Computed values

Calculations on the (110) facet of Zr4Co (Ibam) (10.9 Å film) with DFT (r2SCAN) yield a mean nearest-neighbour distance of 2.631 Å, a z_max − z_min of the slab's atomic positions of 9.777 Å and a shortest nearest-neighbor distance of 2.335 Å.
Calculations on a neutral Te monovacancy (V_Te) in a sheet of InGaSTe (36-atom cell) with DFT (PBEsol) (remark: doubtful) yield an E_vac − E_CBM of 5.2 eV.
With hybrid DFT (HSE06), we obtain for the (11-20) surface of PbCd2STe2 (P3m1) (7.0 Å film) a computed Eg^dir of 2.389 eV.
With HISS, we obtain for La2FeIr3P4 (P-4m2) a density of states within about 0.4 eV of the Fermi energy of 0.296 states/eV per atom.
Calculations on a (100) film of PdNiP (about 14 Å thick (on the ordered crystal's own axes), with Co for the outermost Ni) with hybrid DFT (HSE06) yield a vacuum work function of 5.1 eV.
With BLYP, we obtain for the (11-20) facet of RuIr3 (R-3m) (12.1 Å film) a density of states within about 0.2 eV of the Fermi energy of 1.244 states/eV per atom.
With DFT (PBEsol), we obtain for CaY2Au2AgIn3 (Imm2) a volume per atom of 22 Å3/atom.
With PET-OMat-S (machine-learned potential), we obtain for the (10-10) facet of Zr2Pd4ZnAl (P-3m1) (7.4 Å film) a surface energy σ of 1.8 J m-2.